Calculated properties

Calculations on a Mn-for-Si substitution in β-silicon nitride (P6₃/m) (net spin 4 μB at charge -1 and 5 μB at charge -2) with DD-r2SCAN yield a generalized coordinate change ΔQ, charge states -1/-2 of 1.04 amu^½ Å and a largest atomic displacement between the -1 and -2 charge states of 0.12 angstrom.